[HSE06] Rb4U3NpO12 (I4/mmm): magnitude of the largest Np magnetic moment within atomic spheres = 1.84 μ_B, magnitude of the largest U magnetic moment within atomic spheres = 0.90 μ_B
[r²SCAN+U] K2Co2F7 (Ama2): nearest-neighbour Co–F distance = 1.84 angstrom, nearest-neighbour K–F distance = 2.56 angstrom
[r2SCAN] Rh6BSb2 (C2/m): product of resistivity and electron mean free path along the least favourable axis = 20.4 ×10⁻¹⁶ Ω m²
[r²SCAN+rVV10] CH3NdO7S (P4_1): me* = 6.70 m₀
[r2SCAN] Y4ZrRh3 (I4/mcm): formation energy per atom = -0.7 eV/atom
[r²SCAN+rVV10] CH2N4 (P1): nearest-neighbour H–N distance = 1.06 angstrom, nearest-neighbour C–H distance = 1.08 angstrom, NN N–N separation = 1.29 angstrom, nearest-neighbour C–N distance = 1.32 angstrom
[r²SCAN+rVV10] Sr3PtBi3 (C2/m): strontium 4d density of states at the Fermi energy per eV per strontium atom = 0.29, platinum 5d density of states at the Fermi energy per eV per platinum atom = 0.24, bismuth 6s density of states at the Fermi energy per eV per bismuth atom = 0.034, bismuth 6p density of states at the Fermi energy per eV per bismuth atom = 0.49
[r2SCAN] NbPt4Zn3 (P4/mmm): reflectivity at 450 nm = 54 %, reflectivity at 550 nm = 61 %, reflectivity at 633 nm = 61 %, reflectivity at 650 nm = 62 %